Task: estimate the optB88-vdW result for InAl2AsPSb [C2] (remark: doubtful: it includes the strain energy of another functional's geometry).
Answer: energy of mixing ΔE_mix (reference states: InAl2P2Sb and InAl2As2Sb, both in space group Imm2) 0.456 meV/atom

Q: What does TPSS give for monoclinic In2Al4AsP3Sb2 [C2, no. 5] (remark: doubtful: it includes the strain energy of another functional's geometry)?
A: The energy of mixing ΔE_mix (reference states: InAl2P2Sb and InAl2As2Sb, both in space group Imm2) is -0.469 meV/atom.